Calculated properties

compound, space group, system, functional, remark, result, expt.
(010)-oriented monoclinic Na5Cl4Br surface, "C2/m, no. 12", 4.0 Å film, HSE06, -, average nearest-neighbor distance 2.645 Å; slab thickness d between the centres of the outermost atoms 2.719 Å; shortest interatomic distance d_min 2.625 Å, -
(001)-oriented cubic Nb4GeSe8 surface, "F-43m, no. 216", 10.4 Å film, HSE12, -, ionization energy 5.28 eV, -
(10-10)-oriented rhombohedral InBiSe2 surface, "R-3m, no. 166", 11.0 Å film, HSE06, -, electron affinity 3.93 eV, -
trigonal HfZr4MoN6, "P3m1, no. 156", -, LDA, -, density of states within about 0.4 eV of the Fermi energy 0.414 states/eV per atom, -
trigonal Sn2Pt3SSe9, "P3m1, no. 156", -, r2SCAN+D3(BJ), -, unit-cell parameter a 3.742 Å; c-axis lattice parameter 28.24 Å, -
tetragonal RbAgI2, "I-4m2, no. 119", "neutral native silver interstitial, 36-atom cell", r2SCAN, "doubtful: the moment doesn't fit the electron count, so bands are partly filled on this k-mesh", total magnetic moment per cell 0.750 μ_B; highest spin magnetic moment among all atomic sites 0.165 μ_B, -
(110)-oriented tetragonal ScTiNi2 surface, "P4/mmm, no. 123", 6.4 Å film, LDA, -, density of states within about 0.2 eV of the Fermi energy 0.813 states/eV per atom, -
RhPd4Ni4, -, "thin (100)-oriented layer, about 8 Å thick (on the ordered crystal's own axes)", PBEsol, -, spin polarization around the Fermi energy -54.39 %; highest spin magnetic moment among all atomic sites 0.951 μ_B, -
cubic samarium(III) nitride (SmN), "Fm-3m, no. 225", -, PBEsol, -, unit-cell parameter a 4.958 Å; mass density 8.956 g/cm^3; average nearest-neighbor distance 2.479 Å; average distance between Sm and its 6 nearest neighbours 2.479 Å, "a = 5.04 Å, density = 8.5 g/cm³ (cubic, theoretical (fully dense) density)"
tetragonal Ca2Pd3AgSb4, "P-4m2, no. 115", "neutral calcium antisite on the palladium site (5-fold site), 30-atom cell", HSEsol, -, density of states within about 0.4 eV of the Fermi energy 0.335 states/eV per atom, -
Rb, I4/mmm, "(001) surface, 21.3 Å film", HISS, -, density of states within about 0.2 eV of the Fermi energy 0.907 states/eV per atom, -
Ti2ZnGe3, Amm2, "(010) surface, 5.5 Å film", PBEsol, "doubtful: the cells may differ in a second way, such as a distortion that only some of them made, so their differences needn't come from the stated change", density of states within about 0.2 eV of the Fermi energy 1.091 states/eV per atom, -
Sr6TiO8, Fm-3m, "Ba substituting for Sr, 1 in 12", HSE06, doubtful: it includes the strain energy of another functional's geometry, substitution energy 0.71 eV, -
(110)-oriented eta-trimanganese dinitride surface, -, 4.0 Å film, r2SCAN, not the ground state, calculated band gap 0.00 eV, -
rhombohedral MgNi6Ga8, "R-3, no. 148", -, SevenNet-l3i5 (machine-learned potential), without LO-TO splitting, top zone-centre optical mode 324 cm^-1, -
orthorhombic CaLaAgSi3, "Fmmm, no. 69", "zinc-for-silicon substitution (site 1 of 2), 1 in 12", BEEF-vdW, -, density of states within about 0.4 eV of the Fermi energy 0.378 states/eV per atom, -
FrPbCO3F, P-6m2, -, N12-SX, -, calculated band gap 4.84 eV, -
(11-20)-oriented rhombohedral CuAlF6 surface, "R-3, no. 148", 4.8 Å film, LDA+U, -, total magnetic moment per atom 0.00 Bohr magnetons per atom, -
(110)-oriented cubic AuSb surface, "Fm-3m, no. 225", 10.0 Å film, LDA, doubtful: it includes the strain energy of another functional's geometry, surface energy σ 0.90 J/m2, -
trigonal PtAg, "P-3m1, no. 164", -, N12, doubtful: it includes the strain energy of another functional's geometry, ΔEf 0.00 eV atom⁻¹, -
Hg4SSe3, Pmn21, "P substituting for Se (site 2 of 2), 1 in 12", HSE06, doubtful, total magnetic moment per cell 1 μ_B, -
orthorhombic YRhPtSi2, "Cmme, no. 67", "lutetium-for-yttrium substitution, 1 in 6", HSE06, doubtful: it includes the strain energy of another functional's geometry, substitution energy 0.34 eV, -
orthorhombic MgHg3Se2Te2, "Pmm2, no. 25", "phosphorus-for-selenium substitution (next to 4 Hg), 1 in 8", r2SCAN, -, unit-cell parameter a 4.473 Å; cell length b 4.444 Å; c-axis lattice parameter 12.63 Å; average of the 4 shortest interatomic distances from the doping site 2.468 Å; volumetric strain based on volume per atom -1.191 %, -
Co3Cu, R-3m, "(11-20) surface, 7.4 Å film", PBEsol, -, density of states within about 0.2 eV of the Fermi energy 1.026 states/eV per atom; spin polarization around the Fermi energy -67.70 %; highest spin magnetic moment among all atomic sites 1.855 μ_B, -